First-principles data

Zr₃HfCN₃ in #160, neutral Nᵢ center, cell size N_atoms = 32 / r2SCAN / maximum change in position of a host atom 0.159 Å
KGeI₃ in #160 / PBEsol / atomic volume 40 A^3/atom
Zn₂Li₂CaBa in #38 / SevenNet-0 (machine-learned potential) / Voigt–Reuss–Hill shear modulus 6.78 GPa / Hill-averaged Young's modulus 18.28 GPa / highest Gamma-point phonon wavenumber of the calculated cell 302.5 cm⁻¹
RbInTe2 in I4/mcm, (101) surface, 11.3 Å film / r2SCAN / calculated band gap 1.7 eV
BiSbI₆ in #146, freestanding sheet, 3-layer / PBEsol+D3 / calculated band gap 2.1 eV
wurtzite MgTe in #186, (10-10) surface, 15.8 Å thick layer / PBE+D3 / electron affinity (EA) 3.4 eV
Al₃La, (0001)-oriented slab, approx. thickness 9 Å, Au instead of the outermost Al / PBEsol / mean density of states in a window of roughly ±0.2 eV centred on E_F 0.645 states/eV per atom
ordered Sc₀.₈In₀.₂N in #166, neutral Oᵢ center, relative to the pure elements, supercell of 30 atoms / MACE-MPA-0 (machine-learned potential) / defect formation enthalpy ΔH_f 0.2 eV
ordered Mg₀.₈Cd₀.₂S in #119, (100) surface, 6.0 Å thick layer / PW91 / VBM depth below vacuum 5.8 eV
CdBa₂As₂ in #36 / WC / calculated direct gap E_g,dir 0.410 eV
ordered Hf₀.₅Ti₀.₅Si in #31, Ge_Si center (next to 3 Hf, 2 Si and 4 Ti), 1 in every 16 substituted / r2SCAN+SOC / mean density of states in a window of roughly ±0.4 eV centred on E_F 0.316 states/eV per atom
ZnSe, (110)-oriented slab, thickness t ≈ 12 Å / PBE / calculated direct gap E_g,dir 1.652 eV
Ga₄In₇AlTe₂Se₁₀, freestanding sheet / PBE (remark: doubtful) / VBM depth below vacuum 5.8 eV
BiSbSe3 in R3m, sheet, 3 layers / PBE+D3(BJ) / cleavage energy 0.4 J/m^2
HfTiO4 in C2/m, (100) surface, 12.2 Å film / r2SCAN+D3(BJ)-ATM / electron affinity (EA) 3.4 eV
Sc₃Mg in #44 / LAK / mean density of states in a window of roughly ±0.4 eV centred on E_F 1.356 states/eV per atom
VOBr in Pmmn, sheet, 1 layer / PBE+D3(BJ) / work function 4.9 eV
PbSiGeSn in #25 / PET-OMAD-S (machine-learned potential) / atomic volume 29 A^3/atom
ordered GeS₀.₅Se₀.₅, freestanding sheet / LDA / VBM depth below vacuum 4.9 eV
GaAs in #119, neutral Asᵢ center, -2% biaxial (001) strain, 32-atom supercell, As-rich conditions / PET-OMat-S (machine-learned potential) / defect formation enthalpy ΔH_f 3.3 eV
ZrHfCN in #123 / PBE / mean density of states in a window of roughly ±0.2 eV centred on E_F 0.238 states/eV per atom / avg. Fermi velocity v_F 8.470 10⁵ m/s
Ni₂CoSi₆ in #71 / PET-OMat-S (machine-learned potential) / atomic volume 13 A^3/atom
half-Heusler ScPdSb in F-43m, (110) surface, 6.7 Å film / PBEsol / average nearest-neighbor distance 2.661 Å / vertical distance between the film's topmost and bottommost nuclei 4.755 Å / shortest interatomic distance 2.582 Å
HfPtS4 in P2/m / PBE+D3(BJ) / a 5.623 Å / b-axis lattice constant 3.596 Å / lattice constant c 5.883 Å / D_calc 7.011 g/cc / β angle of the conventional unit cell 92.24 deg / average spacing between adjacent layers 5.619 Å